DFT results

DFT (r2SCAN) predicts that the cesium sodium scandium selenide CsNa2Sc3Se6 in Cm has a mean distance from the Cs site to its 6 nearest neighbours of 3.321 Å.